Relaxed structures from a DFT study of Mg on Si's site next to vanadium (V, which isn't a vacancy) on Si's site in SiC (P63mc); 4H polytype, on the quasi-cubic site of Si and the quasi-cubic site of Si

They can include metastable forms, forms that only their symmetry keeps from distorting, and reference structures, such as a clean host or a free molecule. Many lattices were held, and may come from another functional. Learned potentials proposed many of the starting structures, and made any amorphous part.

A supercell with the defect (80 C, 1 Mg, 78 Si and 1 V atoms, charge -2, net moment 1 μB), relaxed in HSE06:
160
Lattice="-6.1558 10.6622 0 7.6948 -2.6655 -10.0772 -12.3116 -5.3311 0" pbc="T T T"
C -6.158 -5.327 -8.187
C -3.083 -5.33 -8.188
C -7.695 -2.666 -8.188
C -4.616 -2.661 -8.191
C -1.537 -2.662 -8.187
C 1.541 -2.667 -8.19
C 4.616 -2.667 -8.188
C -9.229 0 -8.187
C -6.155 0 -8.189
C -3.073 0.006 -8.189
C 0.005 0.003 -8.184
C 3.077 -0.002 -8.19
C -10.776 2.665 -8.187
C -7.7 2.666 -8.192
C -1.531 2.668 -8.184
C 1.542 2.666 -8.187
C -6.158 5.338 -8.19
C 0.002 5.33 -8.185
C -4.623 2.679 -8.118
C -3.075 5.331 -8
Si -4.621 -6.221 -7.561
Si -6.154 -3.552 -7.559
Si -3.077 -3.551 -7.562
Si 0.006 -3.557 -7.562
Si -7.693 -0.887 -7.56
Si -4.613 -0.883 -7.561
Si -1.538 -0.885 -7.56
Si 1.538 -0.899 -7.562
Si 4.614 -0.897 -7.565
Si -9.235 1.779 -7.562
Si -6.152 1.783 -7.556
Si -3.08 1.791 -7.56
Si -0.002 1.78 -7.556
Si 3.075 1.773 -7.563
Si -7.687 4.447 -7.567
Si 1.535 4.446 -7.561
Si -0.009 7.103 -7.561
Si -4.602 4.461 -7.529
Si -1.555 4.454 -7.54
Si -3.078 7.087 -7.543
C -7.7 -6.219 -5.67
C -9.239 -3.557 -5.67
C -6.156 -3.551 -5.666
C -3.08 -3.553 -5.668
C -10.769 -0.889 -5.66
C -7.695 -0.889 -5.668
C -4.616 -0.886 -5.667
C -1.54 -0.889 -5.665
C 1.533 -0.889 -5.663
C -12.314 1.776 -5.659
C -9.235 1.776 -5.665
C -6.166 1.773 -5.661
C -3.074 1.782 -5.658
C 0.001 1.774 -5.658
C -10.777 4.442 -5.666
C -7.694 4.44 -5.672
C -6.154 7.107 -5.663
C -4.638 4.441 -5.624
C -1.519 4.432 -5.632
C -3.081 7.13 -5.638
Si -9.227 5.329 -5.053
Si -3.078 5.334 -5.052
Si -6.164 -5.33 -5.046
Si -7.699 -2.666 -5.048
Si -4.615 -2.661 -5.027
Si -1.534 -2.669 -5.043
Si -12.308 -0.001 -5.03
Si -9.23 0 -5.038
Si -6.155 0.004 -5.041
Si -3.078 0.007 -5.041
Si -0.003 -0.001 -5.037
Si 3.072 -0.002 -5.044
Si -10.773 2.665 -5.043
Si -7.693 2.666 -5.04
Si -4.622 2.667 -5.037
Si -1.535 2.666 -5.028
Si 1.539 2.665 -5.038
Si -6.159 5.331 -5.029
Si -4.616 7.999 -5.031
Si -1.544 8 -5.036
C -9.245 -5.335 -3.157
C -7.708 -2.666 -3.177
C -6.154 0.006 -3.168
C -3.079 0.006 -3.165
C -13.85 2.664 -3.153
C -10.763 2.665 -3.157
C -7.691 2.665 -3.153
C -12.328 5.326 -3.164
C -9.218 5.322 -3.179
C -7.687 7.989 -3.166
C -10.778 -2.666 -3.149
C -4.618 -2.663 -3.141
C -12.305 0.004 -3.14
C -9.23 0.001 -3.149
C -0.007 -0.004 -3.147
C -4.616 2.66 -3.144
C -1.539 2.663 -3.14
C -6.157 5.331 -3.14
C -3.075 5.33 -3.149
C -4.618 7.997 -3.142
Si -10.781 -4.445 -2.517
Si -7.711 -4.428 -2.531
Si -12.314 -1.775 -2.515
Si -9.235 -1.777 -2.513
Si -6.18 -1.767 -2.508
Si -3.056 -1.768 -2.505
Si -13.851 0.889 -2.517
Si -10.765 0.892 -2.514
Si -7.686 0.888 -2.514
Si -4.616 0.88 -2.52
Si -1.546 0.886 -2.509
Si -12.306 3.542 -2.524
Si -15.387 3.553 -2.52
Si -9.225 3.557 -2.519
Si -6.152 3.553 -2.518
Si -3.079 3.553 -2.519
Si -10.763 6.198 -2.545
Si -7.696 6.221 -2.519
Si -4.614 6.218 -2.519
Si -6.158 8.88 -2.51
C -6.328 -1.685 -0.699
C -12.297 3.455 -0.661
C -10.712 6.007 -0.737
C -13.95 6.281 -0.663
C -9.067 8.971 -0.691
C -10.797 -4.442 -0.622
C -12.324 -1.765 -0.62
C -9.286 -1.766 -0.62
C -13.856 0.88 -0.621
C -10.762 0.883 -0.62
C -7.699 0.913 -0.619
C -4.616 0.882 -0.625
C -1.533 0.919 -0.616
C -9.202 3.53 -0.622
C -15.376 3.555 -0.624
C -6.147 3.554 -0.621
C -3.083 3.553 -0.621
C -7.674 6.219 -0.623
C -4.606 6.219 -0.621
C -6.118 8.88 -0.616
Si -13.852 -2.656 -0.002
Si -10.794 -2.662 -0.003
Si -7.717 -2.627 -0.022
Si -12.308 0.006 -0.005
Si -9.23 0.002 -0.004
Si -6.174 -0.016 -0.019
Si -3.063 -0.017 -0.017
Si -0.014 -0.003 -0.004
Si -16.912 2.666 -0.003
Si -13.841 2.661 -0.004
Si -10.758 2.661 -0.007
Si -7.686 2.661 -0.001
Si -4.617 2.651 -0.007
Si -15.407 5.338 -0.009
Si -9.209 5.304 -0.004
Si -6.149 5.332 -0.004
Si -3.079 5.324 -0.002
V -12.305 5.359 -0.048
Mg -10.784 7.992 -0.018
Si -7.688 8.014 -0.015
